Calculated properties

Compound	Space group	Theory	net spin moment [μB per atom]
zirconium titanium carbide (Zr2TiC3)	P-3m1	r2SCAN	0.0